1. GaAl5N6 (Cm): PBE lattice parameter a 11.49 angstrom, b lattice parameter 3.143 angstrom, lattice parameter c 7.431 angstrom, ρ 3.693 g/cc, average nearest-neighbour interatomic distance 1.906 angstrom, conventional unit cell angle β 104.7 degrees
2. TaNb3P4 (Pmm2): PBEsol lattice parameter a 3.314 angstrom, b lattice parameter 3.320 angstrom, lattice parameter c 11.29 angstrom, ρ 7.801 g/cc, average nearest-neighbour interatomic distance 2.516 angstrom